DFT results

Hf₂PdS₆ (P3̄m1, no. 164), (0001) surface, against: water; band alignment (HSE06, as a correction to r²SCAN+rVV10); energy difference EC − E(H⁺/H₂) at pH 7 (HSE06, vacuum scale) -1.01 eV; VBM offset below the O₂/H₂O redox level at pH 7 (HSE06) 1.09 eV; limiting driving force for water splitting at pH 7 (HSE06) -1.01 eV
double perovskite Ba₂CdO₆Te, (110) surface, against: water; band alignment (HSE06, as a correction to r²SCAN+rVV10); energy difference EC − E(H⁺/H₂) at pH 7 (HSE06, vacuum scale) -0.10 eV; VBM offset below the O₂/H₂O redox level at pH 7 (HSE06) 1.84 eV; limiting driving force for water splitting at pH 7 (HSE06) -0.10 eV